gas-phase dissociation SiMe3(NHtBu) → SiMe3 + NHtBu | B2GP-PLYP-D3(BJ)//ωB97X-D3(BJ) (remark: not checked against measurements) | energy required to break the bond at T = 0 K 4.34 eV
the gas-phase dissociation MoFCl3 → MoCl3 + F | B2GP-PLYP-D3(BJ)//ωB97X-D3(BJ) (remark: not checked against measurements) | energy required to break the bond at T = 0 K 4.65 eV
gas-phase dissociation AlMe(NH2)2 → Al(NH2)2 + CH3 | B2GP-PLYP-D3(BJ)//ωB97X-D3(BJ) (remark: not checked against measurements) | energy required to break the bond at T = 0 K 3.56 eV
the gas-phase dissociation ZnEt2(PMe3) → ZnEt(PMe3) + C2H5 | ωB97M-V//ωB97X-D3(BJ) (remark: not checked against measurements) | energy required to break the bond at T = 0 K 2.87 eV
gas-phase dissociation VCl3(NMe2) → VCl2(NMe2) + Cl | ωB97M-V//ωB97X-D3(BJ) (remark: not checked against measurements) | energy required to break the bond at T = 0 K 3.28 eV
TaO₂I → TaOI + O (gas phase) | r2SCAN-D4//ωB97X-D3(BJ) (remark: not checked against measurements; a ground state's spin is unsure) | energy required to break the bond at T = 0 K 7.08 eV
the gas-phase dissociation Mo(CO)(NH3) → Mo(NH3) + CO | r2SCAN-D4//ωB97X-D3(BJ) (remark: not checked against measurements; a ground state's spin is unsure) | energy required to break the bond at T = 0 K 1.56 eV
SiHClBr → SiClBr + H (gas phase) | ωB97M-V//ωB97X-D3(BJ) (remark: not checked against measurements) | energy required to break the bond at T = 0 K 1.87 eV
the gas-phase dissociation Mo(CO)5(PF3) → Mo(CO)4(PF3) + CO | PBE0-D3(BJ)//ωB97X-D3(BJ) (remark: not checked against measurements) | energy required to break the bond at T = 0 K 1.79 eV
vapor-phase CH₃CF=CH₂ splitting into neutral CH₂CFCH₂ and H fragments, parent molecule: 2-fluoropropene | PBE0-D3(BJ)//ωB97X-D3(BJ) (remark: not checked against measurements) | energy required to break the bond at T = 0 K 3.61 eV
the gas-phase dissociation ScS → Sc + S | ωB97M-V//ωB97X-D3(BJ) (remark: not checked against measurements) | energy required to break the bond at T = 0 K 4.56 eV
ZnBrI → ZnBr + I (gas phase) | ωB97M-V//ωB97X-D3(BJ) (remark: not checked against measurements) | energy required to break the bond at T = 0 K 3.16 eV
gas-phase dissociation Mo(CO)(CNMe) → Mo(CO) + CNMe, CNMe: methyl isocyanide | CCSD(T)//ωB97X-D3(BJ) (remark: not checked against measurements; some of this molecule's thresholds have a large triples correction; a ground state's spin is unsure) | energy required to break the bond at T = 0 K 1.79 eV
GeH₂(NH₃) → GeH(NH₃) + H (gas phase) | PBE0-D3(BJ)//ωB97X-D3(BJ) (remark: not checked against measurements) | energy required to break the bond at T = 0 K 2.90 eV
gas-phase dissociation MgCl(OiPr) → MgCl + OiPr | PBE0-D3(BJ)//ωB97X-D3(BJ) (remark: not checked against measurements) | energy required to break the bond at T = 0 K 3.82 eV
gas-phase dissociation Nb(NtBu) → Nb + NtBu | r2SCAN-D4//ωB97X-D3(BJ) (remark: not checked against measurements) | energy required to break the bond at T = 0 K 5.08 eV
the gas-phase dissociation GeCl(NMe2) → Ge(NMe2) + Cl | ωB97M-V//ωB97X-D3(BJ) (remark: not checked against measurements) | energy required to break the bond at T = 0 K 4.21 eV
gas-phase dissociation GaMe(NHtBu) → GaMe + NHtBu | r2SCAN-D4//ωB97X-D3(BJ) (remark: not checked against measurements) | energy required to break the bond at T = 0 K 1.92 eV
the gas-phase dissociation Si(SiH3)Cl2 → Si(SiH3)Cl + Cl | ωB97M-V//ωB97X-D3(BJ) (remark: not checked against measurements) | energy required to break the bond at T = 0 K 3.48 eV
gas-phase dissociation SiMe3(vinyl) → SiMe2(vinyl) + CH3 | CCSD(T)//ωB97X-D3(BJ) (remark: not checked against measurements) | energy required to break the bond at T = 0 K 3.87 eV
reaction Mo(NH₂)₄(g) → Mo(NH₂)₃(g) + NH₂(g) | ωB97M-V//ωB97X-D3(BJ) (remark: not checked against measurements) | energy required to break the bond at T = 0 K 3.01 eV
gas-phase dissociation Me2SO → CH3S(O)CH2 + H, parent molecule: dimethyl sulfoxide | PBE0-D3(BJ)//ωB97X-D3(BJ) (remark: not checked against measurements) | energy required to break the bond at T = 0 K 4.15 eV
separation of gas-phase In(O₂CH) into neutral In and O₂CH fragments | PBE0-D3(BJ)//ωB97X-D3(BJ) (remark: not checked against measurements) | energy required to break the bond at T = 0 K 4.30 eV
gas-phase dissociation SnMeEt → SnMe + C2H5 | PBE0-D3(BJ)//ωB97X-D3(BJ) (remark: not checked against measurements) | energy required to break the bond at T = 0 K 2.08 eV
gas-phase dissociation ZnEtF → ZnF + C2H5 | B2GP-PLYP-D3(BJ)//ωB97X-D3(BJ) (remark: not checked against measurements) | energy required to break the bond at T = 0 K 2.94 eV
the gas-phase dissociation nHexNH2 → NH2CH2CH2CH2CH2 + C2H5, parent molecule: hexylamine | r2SCAN-D4//ωB97X-D3(BJ) (remark: not checked against measurements) | energy required to break the bond at T = 0 K 3.32 eV
gas-phase dissociation GaCl(NMe2)2 → GaCl(NMe2) + NMe2 | B2GP-PLYP-D3(BJ)//ωB97X-D3(BJ) (remark: not checked against measurements) | energy required to break the bond at T = 0 K 3.16 eV
gas-phase dissociation TiCp(NH2)3 → TiCp(NH2)2 + NH2 | B2GP-PLYP-D3(BJ)//ωB97X-D3(BJ) (remark: not checked against measurements) | energy required to break the bond at T = 0 K 3.32 eV
the gas-phase dissociation GaMe(dmae) → GaMe + dmae, dmae: 2-dimethylaminoethoxo | ωB97M-V//ωB97X-D3(BJ) (remark: not checked against measurements) | energy required to break the bond at T = 0 K 2.75 eV
LaI₂(OH) → LaI(OH) + I (gas phase) | r2SCAN-D4//ωB97X-D3(BJ) (remark: not checked against measurements) | energy required to break the bond at T = 0 K 3.89 eV
ZrCl₄(NH₃) → ZrCl₃(NH₃) + Cl (gas phase) | B2GP-PLYP-D3(BJ)//ωB97X-D3(BJ) (remark: not checked against measurements) | energy required to break the bond at T = 0 K 4.84 eV
gas-phase dissociation AlMe3(py) → AlMe2(py) + CH3, py: pyridine | r2SCAN-D4//ωB97X-D3(BJ) (remark: not checked against measurements) | energy required to break the bond at T = 0 K 2.82 eV